DFT results

Calculations on holes in the valence band of Mg2Al2S5 (space group No. 164) with r2SCAN with spin–orbit coupling yield a peak τ-scaled power factor σS²/τ at 300 K of 8.7 ×10¹⁰ W/(m K² s), a peak τ-scaled power factor σS²/τ at 600 K of 19 ×10¹⁰ W/(m K² s) and a peak τ-scaled power factor σS²/τ at 900 K of 31 ×10¹⁰ W/(m K² s).
Calculations on n-type carriers in wurtzite ZnTe (space group No. 186) with HSE06 with spin–orbit coupling yield a thermoelectric power (TEP) at 900 K with doping of 1e+18 per cubic centimetre of -510 μV K⁻¹, a thermoelectric power (TEP) at 900 K with doping of 1e+19 per cubic centimetre of -330 μV K⁻¹, a thermoelectric power (TEP) at 900 K with doping of 1e+20 per cubic centimetre of -212 μV K⁻¹ and a thermoelectric power (TEP) at 900 K with doping of 1e+21 per cubic centimetre of -128 μV K⁻¹.
Calculations on n-type carriers in BeGeSb2 (space group No. 122) with r2SCAN with spin–orbit coupling (remark: The undoped crystal's own electrons and holes change the coefficient by 10 μV/K or more up to 10¹⁹ per cm³ at 300 K, up to 10¹⁹ at 600 K and up to 10²⁰ at 900 K, and the second set's often at heavier doping and lower temperature too. Those values, of which some even have their sign reversed, hang on the gap, and on giving electrons and holes the same relaxation time. r2SCAN usually makes a gap too narrow. HSE06 gives these bands a gap of 0.36 eV) yield a thermoelectric power (TEP) at 600 K with doping of 1e+18 per cubic centimetre of 19 μV K⁻¹, a thermoelectric power (TEP) at 600 K with doping of 1e+19 per cubic centimetre of -39 μV K⁻¹, a thermoelectric power (TEP) at 600 K with doping of 1e+20 per cubic centimetre of -128 μV K⁻¹ and a thermoelectric power (TEP) at 600 K with doping of 1e+21 per cubic centimetre of -71 μV K⁻¹.
With r2SCAN+rVV10, we obtain for BaSrAgSb (space group F-43m) (at 300 K) a frequency ω at which the normalized cumulative κL of 100 nm grains reaches 50% of 55 1/cm and a frequency ω at which the normalized cumulative κL of 100 nm grains reaches 90% of 96 1/cm.
Calculations on Ba4Fe2S4I5 (space group No. 87) (for T = 600 K) with r2SCAN+rVV10 yield a κL along a of 0.46 W m-1 K-1, a κL,b of 0.46 W m-1 K-1 and a lattice thermal conductivity along the c axis of 0.62 W m-1 K-1.
Calculations on NiInCr4S8 (space group No. 216) (for T = 300 K) with DFT (r2SCAN) yield a frequency ω at which the normalized cumulative κL of 100 nm grains reaches 50% of 74 1/cm and a frequency ω at which the normalized cumulative κL of 100 nm grains reaches 90% of 190 1/cm.
Calculations on Ni2O(SO4) (space group No. 12) with r2SCAN+U yield a r.m.s. amplitude of vibration of nickel parallel to the a axis at 298 K of 0.089 angstrom, a √⟨u_b²⟩ of Ni at 298 K of 0.085 angstrom, an rms displacement of Ni along c at 298 K of 0.097 angstrom, a r.m.s. amplitude of vibration of sulfur parallel to the a axis at 298 K of 0.085 angstrom, a √⟨u_b²⟩ of S at 298 K of 0.077 angstrom and an rms displacement of S along c at 298 K of 0.084 angstrom.
With r2SCAN+rVV10, we obtain for Mg5MnSb4 (space group No. 156) a mean Mg on-site force constant of 59 N/m, a mean Mn on-site force constant of 70 N/m and a mean Sb on-site force constant of 95 N/m.
With HSE06 with spin–orbit coupling, we obtain for holes in Ba2YNbO6 (space group Fm-3m) a thermoelectric power (TEP) at 300 K with doping of 1e+18 per cubic centimetre of 742 μV K⁻¹, a thermoelectric power (TEP) at 300 K with doping of 1e+19 per cubic centimetre of 544 μV K⁻¹, a thermoelectric power (TEP) at 300 K with doping of 1e+20 per cubic centimetre of 347 μV K⁻¹ and a thermoelectric power (TEP) at 300 K with doping of 1e+21 per cubic centimetre of 161 μV K⁻¹.
Calculations on Bi2MgZrO6 (space group No. 146) (for T = 300 K) with DFT (r2SCAN) yield a cubic anharmonicity of the forces at classical thermal amplitudes as a percentage of the harmonic term of 15, a four-phonon share of heat-carrying phonon scattering in per cent of 17 and a percentage of lattice thermal conductivity from wave-like tunnelling of 20.
Calculations on holes in the valence band of Ca6ZrS8 (space group No. 225) with r2SCAN with spin–orbit coupling yield a thermoelectric power (TEP) at 600 K with doping of 1e+18 per cubic centimetre of 690 μV K⁻¹, a thermoelectric power (TEP) at 600 K with doping of 1e+19 per cubic centimetre of 492 μV K⁻¹, a thermoelectric power (TEP) at 600 K with doping of 1e+20 per cubic centimetre of 300 μV K⁻¹ and a thermoelectric power (TEP) at 600 K with doping of 1e+21 per cubic centimetre of 134 μV K⁻¹.
Calculations on Cs3ZnH5 (space group No. 140) with DFT (r2SCAN) yield an rms displacement of Cs along c at 298 K of 0.183 angstrom, a square root of the mean-square displacement (MSD) of Cs along an axis normal to c at 298 K of 0.185 angstrom, an rms displacement of Zn along c at 298 K of 0.141 angstrom, a square root of the mean-square displacement (MSD) of Zn along an axis normal to c at 298 K of 0.160 angstrom, an rms displacement of H along c at 298 K of 0.230 angstrom and a square root of the mean-square displacement (MSD) of H along an axis normal to c at 298 K of 0.234 angstrom.